Simulation summary

Q: What does DFT (r2SCAN) give for TaFe₄Al₃(110) (space group P4/mmm, no. 123) (6.2 Å film)?
A: The ⟨dNN⟩ is 2.507 Å, the film thickness t from the outermost nuclear positions is 4.681 Å and the minimum distance between any two atoms is 2.461 Å.

Q: What does DFT (r2SCAN) give for the (100) surface of BaInSb (space group Pnma) (8.2 Å film)?
A: The ⟨dNN⟩ is 3.003 Å, the film thickness t from the outermost nuclear positions is 6.945 Å and the minimum distance between any two atoms is 2.744 Å.

Task: estimate the DFT (r2SCAN) result for the (100) surface of LaPt2ZnSi (space group P4/nmm) (4.2 Å film).
Answer: ⟨dNN⟩ 2.528 Å, film thickness t from the outermost nuclear positions 2.569 Å and minimum distance between any two atoms 2.362 Å

Q: What does DFT-PBEsol give for Y₅Zn(110) (space group P4/mmm, no. 123) (7.5 Å film)?
A: The ⟨dNN⟩ is 3.182 Å, the film thickness t from the outermost nuclear positions is 4.830 Å and the minimum distance between any two atoms is 2.947 Å.